First-principles data

| compound | system | method | remark | result |
|---|---|---|---|---|
| oxygen vacancy (V_O) close to the interface between amorphous HfO₂ and amorphous SiO₂ | 1.2 Å into the amorphous HfO2 from interface 1, total charge +1, reaction: H in the O vacancy → the vacancy + H on a nearby anion | HISS | one path at one site in one model; not checked against measurements | E_TS − E_IS 3.18 eV |
| •N=Si2 center near the Si₃N₄ interface with polar Al₀.₂₅Ga₀.₇₅N surfaces | 5.2 Å into the amorphous Si3N4 from interface 1, the metal face, (0001), of Al0.25Ga0.75N against Si3N4, total charge 0, reaction: N• + H2 → N-H + H | HSE06 | one path at one site in one model; not checked against measurements | E_TS − E_IS 0.67 eV; barrier height for the reverse reaction 0.84 eV; reaction energy, ΔE -0.17 eV |
| oxygen vacancy (V_O) close to the interface between amorphous HfO₂ and amorphous In₂O₃ | 0.6 Å into the amorphous In2O3 from interface 1, total charge +1, reaction: H in the O vacancy → the vacancy + H on a nearby anion | r2SCAN | one path at one site in one model; not checked against measurements | E_TS − E_IS 1.13 eV |
| C dangling bond (backed by three Si, a C adatom over a second-layer C) near the interface of SiO2 on the polar faces of 4H-SiC | 0.5 Å into the amorphous SiO2 from interface 1, the Si face, (0001), of 4H-SiC against SiO2, total charge 0, reaction: C• + H2 → C-H + H | LC-ωPBE | one path at one site in one model; the released atom ends up bonded, not free; the same calculation in HSE06 missed its lab check | E_TS − E_IS 0.68 eV; barrier height for the reverse reaction 3.09 eV; reaction energy, ΔE -2.41 eV |
| O vacancy near the interface of amorphous Al₂O₃ on cubic bixbyite In₂O₃(001) | 0.0 Å into the bixbyite In2O3 from interface 1, total charge 0, reaction: the O vacancy + H2 → 2 H on its cations | r2SCAN | one path at one site in one model; not checked against measurements | E_TS − E_IS 0.82 eV; barrier height for the reverse reaction 0.95 eV; reaction energy, ΔE -0.13 eV |
| an O vacancy near the interface of amorphous SiO2 on amorphous InGaZnO4 (model 2) | 1.8 Å into the amorphous SiO2 from interface 1, total charge 0, reaction: Si-Si + HCl → Si-Cl + H-Si | RPBE | one path at one site in one model; may include a change elsewhere in the stack; not checked against measurements | E_TS − E_IS 0.45 eV; barrier height for the reverse reaction 2.93 eV; reaction energy, ΔE -2.48 eV |
| a regular Si-Si bond near the interface of SiO2 on Si0.5Ge0.5(001) strained to Si | 1.6 Å into the Si0.5Ge0.5 from interface 1, total charge +1, reaction: Si-H-Si → Si-Si + H on a nearby anion | HSE06 | one path at one site in one model; not checked against measurements | E_TS − E_IS 1.48 eV |
| regular Si-N bond near the interface of Si3N4 on Si(001) | 0.5 Å into the Si from interface 1, total charge 0, reaction: Si-N + H2O → Si-OH + H-N | HISS | one path at one site in one model; the start is hardly a minimum; not checked against measurements | E_TS − E_IS 0.06 eV; reaction energy, ΔE -0.78 eV |
| a regular Ga-O bond near the interface of amorphous HfO2 on amorphous InGa3Zn2O8 | 1.6 Å into the amorphous InGa3Zn2O8 from interface 2, total charge 0, reaction: Ga-O + H2O → Ga-OH + H-O | HSE06 | one path at one site in one model; not checked against measurements | E_TS − E_IS 2.20 eV; barrier height for the reverse reaction 2.00 eV; reaction energy, ΔE 0.20 eV |
| near-interface Si dangling bond (back bonds: 2 Si, 1 O) in Al₂O₃ on Si(001) | 0.6 Å into the Si from interface 1, the upper (001) face of Si against Al2O3, total charge 0, reaction: Si-H + H2O → Si-OH + H2 | r²SCAN+rVV10 | one path at one site in one model; not checked against measurements | E_TS − E_IS 1.32 eV; barrier height for the reverse reaction 1.28 eV; reaction energy, ΔE 0.04 eV |
| oxygen vacancy (V_O) close to the interface between amorphous Al₂O₃ and amorphous InGa₃Zn₂O₈ | 1.3 Å into the amorphous Al2O3 from interface 2, total charge 0, reaction: the O vacancy + H2 → 2 H on its cations | RPBE | one path at one site in one model; not checked against measurements | E_TS − E_IS 0.25 eV; barrier height for the reverse reaction 1.24 eV; reaction energy, ΔE -0.99 eV |
| intact Ga–O bond near the amorphous HfO₂/amorphous InGaZn₄O₇ interface | 2.1 Å into the amorphous InGaZn4O7 from interface 1, total charge 0, reaction: Ga-O + H2 → Ga-H + H-O | r2SCAN | one path at one site in one model; not checked against measurements | E_TS − E_IS 0.25 eV |
| N dangling bond (backed by two Si and one Ga) near the interface of Si₃N₄ on the polar faces of GaN | 1.4 Å into the amorphous Si3N4 from interface 1, the Ga face, (0001), of GaN against Si3N4, total charge 0, reaction: N• + H2 → N-H + H | r2SCAN | one path at one site in one model; not checked against measurements | E_TS − E_IS 0.56 eV; barrier height for the reverse reaction 0.38 eV; reaction energy, ΔE 0.18 eV |
| a Si dangling bond (backed by two Si and one O) near the interface of SiO2 on Si(001) | 1.2 Å into the Si from interface 1, total charge 0, reaction: Si-H + H2O → Si-OH + H2 | r²SCAN+rVV10 | one path at one site in one model; not checked against measurements | E_TS − E_IS 1.29 eV |
| silicon dangling bond with back bonds to two oxygen atoms and one silicon atom near the interface of SiO₂ with Si₀.₇₅Ge₀.₂₅(110) strained to match the silicon lattice | 1.4 Å into the amorphous SiO2 from interface 1, total charge +1, reaction: Si-H + H in a bond of the channel → bare Si + H2 | HISS | one path at one site in one model; the same calculation in HSE06 missed its lab check | E_TS − E_IS 1.61 eV; barrier height for the reverse reaction 1.36 eV; reaction energy, ΔE 0.25 eV |
| a Ge dangling bond (backed by two Ge and one Si) near the interface of SiO2 on relaxed Si0.25Ge0.75(001) | 0.5 Å into the Si0.25Ge0.75 from interface 2, total charge 0, reaction: Ge• + H2 → Ge-H + H | r2SCAN | one path at one site in one model; the released atom ends up bonded, not free; the reactants have a lower arrangement; the same calculation in HSE06 missed its lab check | E_TS − E_IS 0.25 eV; reaction energy, ΔE -0.68 eV |
| intact In–O bond near the amorphous Al₂O₃/amorphous InGaZn₄O₇ interface | 2.0 Å into the amorphous InGaZn4O7 from interface 2, total charge 0, reaction: In-O + H2O → In-OH + H-O | HISS | one path at one site in one model; more than one step, with one saddle converged; not checked against measurements | E_TS − E_IS 0.52 eV; barrier height for the reverse reaction 0.67 eV |
| Si dangling bond back-bonded to two N and one O near the Si₄O₅N₂/Si(001) interface | 1.9 Å into the amorphous Si4O5N2 from interface 1, total charge 0, reaction: Si• + H2 → Si-H + H | r²SCAN+rVV10 | one path at one site in one model; not checked against measurements | E_TS − E_IS 0.61 eV; barrier height for the reverse reaction 0.11 eV; reaction energy, ΔE 0.51 eV |
| a Si dangling bond (backed by two Si and one Ge) near the interface of HfO2/SiO2 on Si0.75Ge0.25(001) strained to Si | 0.4 Å into the Si0.75Ge0.25 from interface 1, the upper (001) face of Si0.75Ge0.25 against SiO2, total charge 0, reaction: among the atoms of Si• + HF, a step that breaks Ge-Si, Hf-F and O-H and forms Si-F and Si-H | HISS | one path at one site in one model; a more direct path may be much lower; not checked against measurements | E_TS − E_IS 3.24 eV; barrier height for the reverse reaction 2.24 eV |
| vacant oxygen site near the boundary between amorphous Al₂O₃ and the (-201) face of β-phase Ga₂O₃ | 1.4 Å into the amorphous Al2O3 from interface 1, total charge +1, reaction: H in the O vacancy → the vacancy + H on a nearby anion | r2SCAN | one path at one site in one model; not checked against measurements | E_TS − E_IS 2.90 eV |
| an O vacancy near the interface of amorphous Al2O3 on amorphous InGaZnO4 | 2.5 Å into the amorphous InGaZnO4 from interface 2, total charge +2, reaction: H in the O vacancy + H on a nearby anion → the vacancy + H2 | HISS | one path at one site in one model; an end point may not be fully relaxed; the reactants have a lower arrangement; not checked against measurements | E_TS − E_IS 1.11 eV; reaction energy, ΔE 0.46 eV |
| Ge dangling bond backed by two O and one Ge near the GeO₂/Ge(001) interface (model 2) | 1.1 Å into the amorphous GeO2 from interface 1, total charge +1, reaction: Ge-H + H on an anion → bare Ge + H2 | HISS | one path at one site in one model; the bonds that change differ from those named; not checked against measurements | E_TS − E_IS 1.69 eV; barrier height for the reverse reaction 0.66 eV; reaction energy, ΔE 1.03 eV |
| As dangling bond (back-bonded to two Ga) near the Al₂O₃/As-terminated GaAs(001) interface | 0.7 Å into the GaAs from interface 1, the upper As-terminated (001) face of GaAs against Al2O3, total charge 0, reaction: As• + H2 → As-H + H | LC-ωPBE | one path at one site in one model; a route with other bond changes is lower; the released atom ends up bonded, not free; not checked against measurements | E_TS − E_IS 0.63 eV |
| nitrogen vacancy near the Si₂N₂O/Si(001) interface | 0.2 Å into the Si from interface 1, total charge +2, reaction: H in the N vacancy → the vacancy + H on a nearby anion | HISS | one path at one site in one model; not checked against measurements | E_TS − E_IS 2.45 eV; barrier height for the reverse reaction 1.95 eV; reaction energy, ΔE 0.50 eV |